Calculated properties

Q: What does transition-state theory on optB88-vdW//r2SCAN+rVV10 (no better than guessing on published processes) give for the initial uptake of HfCl4 after the inhibitor (dimethylamino)trimethylsilane (100 Pa; a layer with a one-molecule gap in each cell wherever it stays) on Si0.5Ge0.5(100)-(2×1), with one H on each dimer atom versus amorphous SiO2 with 4.1 OH per nm² (precursor pressure of 10 Pa) (remark: r2SCAN+rVV10 missed its lab check on sticking probabilities; first steps on ideal surfaces, not a film's selectivity; one patch of a glass that a learned potential made; the limits are for a further step that takes 1 s or no time; the slab has a lower form; this approach missed its lab check on selectivity; uptake on SiO2 may be too high)?
A: The lower bound on the uptake rate ratio of hydrogen-terminated SiGe to SiO2 at 150 °C (in orders of magnitude) is -13.6, the lower bound on the uptake rate ratio of hydrogen-terminated SiGe to SiO2 at 250 °C (in orders of magnitude) is -11.0, the upper bound of the log10 uptake rate on hydrogen-terminated SiGe relative to SiO2 at 150 °C is -10.6 and the upper bound of the log10 uptake rate on hydrogen-terminated SiGe relative to SiO2 at 250 °C is -8.7.